* LiPoO2Br in P21/m: PET-MAD-S 1.6 (machine-learned potential) lowest optical phonon frequency at Γ (imaginary shown as negative) 67.34 cm⁻¹
* VNiGe (vanadium nickel germanide) in P2₁/m, #11: PET-OMat-S (machine-learned potential) lowest optical phonon frequency at Γ (imaginary shown as negative) 88.25 cm⁻¹